Computed values

AlTi2N [P6_3/mmc], V_N–C complex, C coordinated by 6 Ti by r2SCAN+rVV10 on rescaled r2SCAN geometries (remark: not checked against measurements; the lowest interstitial has a host atom off its site, which may take a high barrier to reach; in the undisturbed crystal it would dissolve less, bind to vacancies more strongly and perhaps move faster) → binding energy of interstitial C to the vacancy (positive if they attract, without zero-point energy) 3.67 eV, binding energy of interstitial C to the vacancy (positive if they attract, with zero-point energy from r2SCAN) 3.67 eV